Task: estimate the r2SCAN on HSE06 geometries result for the Va_N–Si_B center in c-BN (charge -1, spin 1/2, about C1 symmetry, nucleus: B with 4 N at 1.55 to 1.57 Å, 2.48 Å from the atom with the most spin) (remark: in a test radical the isotropic part was over 25% off the all-electron value).
Answer: isotropic ¹¹B hyperfine coupling a 14.6 MHz and axial ¹¹B hyperfine coupling b (A∥ = a + 2b) 1.99 MHz